Computed values

Crystal	Space group	System	Functional	Result
W$_4$Zn$_4$Na$_2$SiO$_{16}$F$_6$	C2/m, no. 12	-	r²SCANh	electronic permittivity 3.56; lowest optical vibration at Γ 23 cm⁻¹; highest vibration at Γ, with the longitudinal shift 938 cm⁻¹
Au2InAlTe4	I222	temperature: 300	Boltzmann equation in r²SCAN+rVV10	mean lattice thermal conductivity at 300 K by the Boltzmann equation in r2SCAN 1.27 W/(m K); lattice thermal conductivity in its worst direction at 300 K by the Boltzmann equation in r2SCAN 0.65 W/(m K); ratio of the best direction's lattice thermal conductivity to the worst's at 300 K by the Boltzmann equation in r2SCAN 2.53; mean width of the phonons, as a share of their frequency, at 300 K by the Boltzmann equation in r2SCAN 3.92 %; share of the lattice thermal conductivity that is tunnelling between modes at 300 K by the Boltzmann equation in r2SCAN 4.38 %